Formula; Symmetry; System; Functional; Remark; Result
orthorhombic CdGePSb; I212121, #24; -; PET-OMat-S (machine-learned potential); -; bulk modulus K 48 GPa
tetragonal CaAuHg3; I4mm, #107; in the CaAuZn3 lattice; DFT-PBEsol; -; "DOS near EF (about ±0.2 eV) 0.385 states/eV per atom; elastic constant C11 137.1 GPa; elastic constant C12 233.4 GPa; elastic constant C13 235.9 GPa; elastic constant C33 322.6 GPa; elastic constant C44 -127.7 GPa"
CdGa2; I4/mmm; -; WC; -; "DOS near EF (about ±0.2 eV) 0.385 states/eV per atom; average Fermi velocity 12.33 10⁵ m/s"
La2Ni3ZnSb4; P-4m2; -0.5% uniaxial strain along [110]; DFT-PBEsol; -; average transverse strain 0.184 %
orthorhombic CoAu3Ni3; Imm2, #44; -; PET-OMat-S (machine-learned potential); -; "Voigt–Reuss–Hill shear modulus 38.40 GPa; modulus of elasticity (Hill average) 106.5 GPa; Poisson's ratio (Voigt–Reuss–Hill average) 0.387; polycrystalline P-wave velocity 3.857 km s⁻¹; isotropic aggregate VS 1.654 km s⁻¹; Debye temperature from elastic constants 231.1 K"
SiGe4; R-3m; -1% biaxial strain in the (11-20) plane; DFT-PBEsol; -; atomic volume 21.8 Å^3/atom
hexagonal Hf2InP; P63/mmc, #194; -; DFT-PBEsol; -; DOS near EF (about ±0.2 eV) 0.288 states/eV per atom
orthorhombic Y4Al5Zn; Amm2, #38; ε_[100] = +1%, uniaxial; HSEsol; -; "DOS near EF (about ±0.2 eV) 0.610 states/eV per atom; energy relative to the unstrained structure 0.861 meV atom⁻¹; uniaxial stress σ (positive in tension) 1.349 GPa"
rhombohedral Ca2AuO2I; R-3m, #166; -; DFT-PBEsol; without LO-TO splitting; ω_max(Γ) 595 cm⁻¹
tetragonal TiRuAl5; P4/mmm, #123; biaxial ε∥ = -3%, (001) plane; DFT-PBEsol; -; calculated band gap Eg 0.00 eV
monoclinic La3AuO6; P2/m, #10; -; DFT-PBEsol; -; "Voigt–Reuss–Hill shear modulus 47.70 GPa; modulus of elasticity (Hill average) 126.8 GPa; Poisson's ratio (Voigt–Reuss–Hill average) 0.330; polycrystalline P-wave velocity 4.908 km s⁻¹; isotropic aggregate VS 2.474 km s⁻¹"
monoclinic TiNiAl6; C2, #5; uniaxial [100] strain of -2.4%, laterally clamped; MEAM (force field); -; "energy relative to the unstrained structure 5.284 meV atom⁻¹; uniaxial stress σ (positive in tension) -4.790 GPa"
monoclinic InCu2Sb; P21/m, #11; -; DFT-r2SCAN; -; atomic volume 18.4 Å^3/atom
orthorhombic Zr2WRu3Si3; Amm2, #38; -; DFT-r2SCAN; -; atomic volume 15.2 Å^3/atom
rhombohedral ordered LaAl0.5In0.5O3; R-3, #148; -; DFT-r2SCAN; -; median of the optical transition energies 8.974 eV
InMgSb; R3m; -1.2% biaxial strain in the (0001) plane; rMS-RPBEl; -; calculated band gap Eg 0.00 eV